First-principles data

crystal & symmetry & method & avg. distance from Te to its 3 NNs [angstrom] \\
\hline
TiHfTe3 & #11 & DFT-PBEsol & 2.796 \\